When a (001)-oriented surface of V3W (space group Cmcm) (film thickness 4.3 Å) is calculated with r2SCAN meta-GGA, the electronic density of states near the Fermi level (within about 0.2 eV) is 1.392 states/eV per atom.
We ran r²SCAN+rVV10 on MnNiS4 (space group C2/m) and found that its magnetic moment per atom is 0.44 Bohr magnetons per atom.